Calculated properties

C3H5N9 (P-1), at 3 GPa | LDA | mean electron mass: 1.77 m_e